Computed values

Ga vacancy near the pseudomorphic Al0.5Ga0.5N/GaN(0001) interface, 1.0 Å into the Al0.5Ga0.5N from interface 2, the N-face (000-1) of GaN against Al0.5Ga0.5N, site bonded to 4 N; HSE06 (remark: one site in one model; a metastable level; the defect moves or rebonds away from this site; this method missed its lab check; includes rebonding); Franck–Condon (vertical) charge transition level, +3 → +2, above the GaN valence band edge: 2.09 eV; energy gained by relaxing the defect in charge state +2 from the geometry of charge state +3: 1.15 eV; Franck–Condon (vertical) charge transition level, +2 → +3, above the GaN valence band edge: -0.26 eV; energy gained by relaxing the defect in charge state +3 from the geometry of charge state +2: 1.21 eV; ΔQ (+3/+2): 4.3 amu^½ Å